HSE predicts that GeHf3C3Sn (Pmm2, orthorhombic) has an average DOS within approximately ±0.2 eV of the Fermi level of 0.322 states/eV per atom.

LDA predicts that Sr2FeO3 (Immm, orthorhombic) has an average DOS within approximately ±0.2 eV of the Fermi level of 0.545 states/eV per atom, a spin polarisation in the vicinity of the Fermi level of -81.54 % and a largest single-site spin moment (m_max) of 2.362 μB. In experiments on Sr2FeO3 (phase not stated), the ordered moment is 3.1 μB (for Fe).

LDA predicts that In3Se2S2 (C2/m) (-4.5% biaxial strain in the (001) plane, other dimensions held) has an average DOS within approximately ±0.2 eV of the Fermi level of 0.164 states/eV per atom, an E_strain of 46.65 meV per atom and a ⟨σ∥⟩ (tension positive) of -8.318 GPa.

LDA predicts that Heusler MnPd2Ge (Fm-3m, cubic) has an average DOS within approximately ±0.2 eV of the Fermi level of 0.567 states/eV per atom, a mean Fermi velocity ⟨vF⟩ of 5.059 10⁵ m/s, a spin polarisation in the vicinity of the Fermi level of -9.60 % and a largest single-site spin moment (m_max) of 3.715 μB.

r²SCAN gives Ta2Se3 (P21/m) (-2.4% biaxial strain in the (100) plane) an average DOS within approximately ±0.2 eV of the Fermi level of 0.343 states/eV per atom, an E_strain of 13.18 meV per atom and a ⟨σ∥⟩ (tension positive) of -4.694 GPa.

r2SCAN+SOC predicts that Y2Cu3In (Cm) has an average DOS within approximately ±0.2 eV of the Fermi level of 0.549 states/eV per atom.

HSE predicts that NiGe (P4/nmm, tetragonal) (biaxial ε∥ = -1.5%, (110) plane) has an average DOS within approximately ±0.2 eV of the Fermi level of 0.228 states/eV per atom, a mean Fermi velocity ⟨vF⟩ of 7.922 10⁵ m/s, an E_strain of 7.069 meV per atom and a ⟨σ∥⟩ (tension positive) of -6.139 GPa.

r²SCAN predicts that Fe2Ni (Fd-3m, cubic) has an average DOS within approximately ±0.2 eV of the Fermi level of 0.596 states/eV per atom, a spin polarisation in the vicinity of the Fermi level of -48.23 % and a largest single-site spin moment (m_max) of 2.788 μB.

AM05+U gives NdIr2 (Fd-3m, cubic) an average DOS within approximately ±0.2 eV of the Fermi level of 1.572 states/eV per atom, a spin polarisation in the vicinity of the Fermi level of 58.98 % and a largest single-site spin moment (m_max) of 3.335 μB.

HSE predicts that ScInAuAl (Pmmm, orthorhombic) has an average DOS within approximately ±0.2 eV of the Fermi level of 0.344 states/eV per atom, an isotropic shear modulus μ (Hill approximation) of 51.41 GPa, a Young's modulus E in the Hill approximation of 130.4 GPa, a Poisson's ratio νH in the Hill approximation of 0.269, a longitudinal sound speed in the polycrystalline material of 4.410 km/s and a transverse elastic wave velocity in the polycrystal of 2.481 km/s.

vdW-DF2 predicts that Ca2HfZrP4 (P2/m) has an average DOS within approximately ±0.2 eV of the Fermi level of 0.116 states/eV per atom.

optB86b-vdW predicts that BaSr2GaO (P4/mmm) has an average DOS within approximately ±0.2 eV of the Fermi level of 0.797 states/eV per atom.

r²SCAN gives Hg2Ge2Sb3As (C2, monoclinic) an average DOS within approximately ±0.2 eV of the Fermi level of 0.040 states/eV per atom.

GAM gives PtCoO2 (R-3m) (+2.25% shear strain between [0001] and [11-20]) an average DOS within approximately ±0.2 eV of the Fermi level of 0.272 states/eV per atom, a mean Fermi velocity ⟨vF⟩ of 3.914 10⁵ m/s, an E_strain of 1.240 meV per atom and a shear stress τ of 1.661 GPa.

TM gives Ir2CuAl6 (P-3m1) an average DOS within approximately ±0.2 eV of the Fermi level of 0.427 states/eV per atom.

rSCAN gives ScAlGe (Cmcm, orthorhombic) an average DOS within approximately ±0.2 eV of the Fermi level of 0.290 states/eV per atom.